Task: estimate the LDA+SOC result for a 2D form of WReS4 in Cm (1-layer).
Answer: DOS within ~0.2 eV of E_F 0.456 states/eV per atom

Task: estimate the DFT-LDA result for Mg in R-3m.
Answer: DOS within ~0.2 eV of E_F 0.375 states/eV per atom

Task: estimate the MACE-MPA-0 (machine-learned potential) result for Hf2WTiC4 in C2/m.
Answer: bulk modulus K 311 GPa

Q: What does WC give for the point defect Li_i⁰ in calcite CaCO3 (simulation box of 40 atoms)?
A: The total spin moment per cell is 1 μ_B and the maximum local spin moment is 0.439 μ_B.

Q: What does GGA-PBEsol give for the point defect F_i⁰ in ordered Mg0.5Zn0.5O in P-6m2 (simulation box of 32 atoms)?
A: The calculated width of the largest electronic gap close to E_F is 1.512 eV and the calculated energy gap between occupied and unoccupied states is 0.000 eV.
Experiment gives Mg0.5Zn0.5O (alloy) a band gap of 4.5 eV (film).

Q: What does PBE+D3 give for a neutral Sb vacancy (next to 2 Al and 2 In) in InGaAl2Sb4 in Pmm2 (32-atom cell) (remark: doubtful: the moment doesn't fit the electron count, so bands are partly filled on this k-mesh)?
A: The total spin moment per cell is 0.852 μ_B and the maximum local spin moment is 0.263 μ_B.

Q: What does WC give for a CrB-type ZrSi(110) slab (14.0 Å thin film) (remark: doubtful: it includes the strain energy of another functional's geometry)?
A: The surface energy σ is 2.6 J/m2.

Task: estimate the GGA-PBE result for a Si(111) slab (H-capped slab of thickness 9.5 Å).
Answer: electron affinity 3.7 eV

Task: estimate the GGA-PBE result for the point defect V_Si⁰ in α-ThSi2-type LaSi2 (simulation box of 30 atoms).
Answer: DOS within ~0.4 eV of E_F 0.404 states/eV per atom

Task: estimate the vdW-DF-C09 result for Li2Mg in I4/mmm.
Answer: mean atomic volume 20 Å³/atom

Q: What does r²SCAN give for an ordered Ga0.6Al0.4P(11-20) slab in R3m (5.8 Å thin film)?
A: The ionization potential (IP) is 5.7 eV.

Q: What does GGA-PBE give for a neutral Si vacancy (next to 4 Ge, 5 Mo and 1 Si) in WMo3Ge4Si4 in P4mm (24-atom cell)?
A: The DOS within ~0.4 eV of E_F is 0.415 states/eV per atom.

Q: What does r²SCAN give for In substituting for Si in Ti2SiGe in C2/m (14.3% In)?
A: The cell parameter a is 5.746 angstrom, the b is 7.614 angstrom, the lattice constant c is 2.883 angstrom, the average bond length at the dopant site (12 nearest neighbors) is 2.889 angstrom and the relative change in volume per atom is 1.812 %.

Task: estimate the PBE+D3 result for In3GaTeSe3 in Cm (remark: doubtful: the gap is so narrow that the bands may be inverted).
Answer: m_h* (harmonic average over directions) 0.108 m0

Task: estimate the r²SCAN result for the point defect Sb_Ge in WGeSi in I4mm (1/9 substitution).
Answer: cell parameter a 3.286 angstrom, lattice constant c 8.064 angstrom, average bond length at the dopant site (10 nearest neighbors) 2.737 angstrom and relative change in volume per atom 2.016 %

Q: What does HSE give for a RuS2(100) slab in Pnnm (11.3 Å thin film)?
A: The vacuum work function is 5.2 eV.

Q: What does optB88-vdW give for a hexagonal WSi2(0001) slab in P6_222 (11.0 Å thin film) (remark: doubtful: it includes the strain energy of another functional's geometry)?
A: The surface energy σ is 2.0 J/m2.

Q: What does rev-vdW-DF2 give for Nb substituting for Hf in HfZrSe4 in P-3m1 (under +1.5% of biaxial strain in the (0001) plane, 1 in 4)?
A: The cell parameter a is 3.784 angstrom, the lattice constant c is 12.19 angstrom, the average bond length at the dopant site (6 nearest neighbors) is 2.652 angstrom and the relative change in volume per atom is -0.428 %.

Task: estimate the r²SCAN result for the point defect V_Ta⁰ (3-fold site) in Ta8C5 in R-3m (simulation box of 26 atoms).
Answer: mean outward relaxation of the nearest neighbours around the defect 0.025 angstrom and largest displacement magnitude among host-lattice atoms 0.091 angstrom

Q: What does DFT-LDA give for the (10-11) surface of RhRu2 in P-3m1 (11.0 Å film)?
A: The DOS within ~0.2 eV of E_F is 1.230 states/eV per atom.

Q: What does PBE+D3(BJ) give for WTeSe in C2/m (remark: doubtful)?
A: The average electron effective mass is 0.47 m0.

Task: estimate the PBE+D3(BJ) result for the point defect Zn_In (site 2 of 2) in 3R-InSe (1/14 substitution).
Answer: cell parameter a 4.040 angstrom, lattice constant c 24.43 angstrom, average bond length at the dopant site (4 nearest neighbors) 2.525 angstrom and relative change in volume per atom -1.810 %

Task: estimate the PET-MAD-S 1.6 (machine-learned potential) result for TiPdSi2 in P21/m (remark: without LO-TO splitting).
Answer: highest Γ-point phonon frequency 432 cm-1

Q: What does r²SCAN+rVV10 give for the (10-11) surface of TiO2 in P3221 (3.9 Å film)?
A: The ionization potential (IP) is 7.8 eV.
In the lab, TiO2 (phase not stated) shows an ionisation energy of 7.3 eV.

Q: What does GGA-PBEsol give for Hg substituting for Ga in Ga2S2Te in I41md (1 in 12)?
A: The cell parameter a is 7.099 angstrom, the lattice constant c is 10.26 angstrom, the average bond length at the dopant site (4 nearest neighbors) is 2.631 angstrom and the relative change in volume per atom is 1.437 %.

Task: estimate the GGA-PBE result for defect pyrochlore NaSbO3.
Answer: cell parameter a 10.39 angstrom
Experimentally, it has a = 10.2 Å (cubic).

Q: What does GGA-PBE give for zinc-blende SnC in F-43m?
A: The mean atomic volume is 16 Å³/atom.

Task: estimate the GGA-PBE result for SrLaCuBO5 in P4bm.
Answer: DOS within ~0.4 eV of E_F 0.101 states/eV per atom

Task: estimate the GGA-PBEsol result for a beta-BeO(001) slab (6.7 Å thin film).
Answer: surface energy σ 1.9 J/m2

Q: What does rev-vdW-DF2 give for the point defect P_S in Pt3S2Se4 in C2/m (1/6 substitution) (remark: doubtful: the average over energy may be far from the value at the Fermi level itself, and can even change the other way)?
A: The DOS within ~0.4 eV of E_F is 0.200 states/eV per atom.

Task: estimate the PBE0@PBE result for a SnSi2Ge3(010) slab in Imm2 (H-capped slab of thickness 12.1 Å).
Answer: calculated E_g^dir 1.889 eV

Task: estimate the GGA-PBE result for the point defect Ga_Hf in Mg2HfSiO6 in R3 (1/4 substitution).
Answer: total spin moment per cell 1 μ_B and maximum local spin moment 0.084 μ_B